Calculated properties

Task: estimate the BLYP result for Cu2O4SnZn (P1).
Answer: calculated bandgap 0.47 eV

Task: estimate the optB86b-vdW result for Ti2Ta2Nb2C3 (C2/m).
Answer: calculated bandgap 0.00 eV

Q: What does DFT-PBEsol give for Co8Mn4Pb3Si (R-3m)?
A: The volume is 12.9 Å³/atom.

Task: estimate the SevenNet-0 (machine-learned potential) result for Cs2I6Mo (P-3m1).
Answer: lowest Γ-point phonon frequency excluding acoustic modes (imaginary reported as negative) 21.66 1/cm

Q: What does DFT-HSE06 give for Cu2SiSrTe4 (I222)?
A: The volume is 29.7 Å³/atom.

Task: estimate the DFT-HSE06 result for Mg2AsP7 (P1) (-1% uniaxial strain along [001]).
Answer: calculated minimum direct band gap 1.217 eV, E(ε) − E(0) 0.764 meV per atom and uniaxial stress (+ tensile, − compressive) -1.205 GPa

Task: estimate the DFT (LDA) result for VPtS3Se (P3m1) (spins ferromagnetic).
Answer: calculated bandgap 0.00 eV

Q: What does DFT (LDA) give for NOZr4 (Pmmm)?
A: The electronic DOS in a window of about ±0.4 eV centered on the Fermi energy is 0.510 states/eV per atom.

Q: What does DFT (LDA) give for Fe4Ge4SrZr (C2/m) (remark: doubtful: it includes the strain energy of another functional's geometry)?
A: The formation energy is -0.36 eV atom⁻¹.

Q: What does vdW-DF-C09 give for carbon ditelluride (Cmce) (at 6 GPa) (remark: without LO-TO splitting)?
A: The maximum zone-center phonon frequency (no LO-TO splitting) is 875 1/cm.

Q: What does MACE-MPA-0 (machine-learned potential) give for Hf2MoIn (P4/mmm)?
A: The bulk modulus B0 is 143 GPa.

Q: What does MS1 give for C2H6Br5SeTa (Cmc21)?
A: The calculated minimum direct band gap is 2.242 eV.